Within r2SCAN meta-GGA, an O atom (bonded to 1 In, 1 Ga and 1 Zn; 3.61 Å from the defect) at an O vacancy holding two H (charge 0; as two H on metals; the missing O was bonded to 2 In and 2 Zn; nearest metals Zn at 2.1 Å, In at 2.2 Å, Zn at 2.6 Å, In at 3.2 Å and Ga at 3.4 Å) in a-InGaZnO4 (low density, 5.24 g/cc) (remark: such values missed their lab check; a learned potential made the glass; includes a lasting rearrangement of the glass) is found to have a C_Q (e²qQ/h) of ¹⁷O of 5.20 MHz and an electric field gradient asymmetry parameter of 0.58.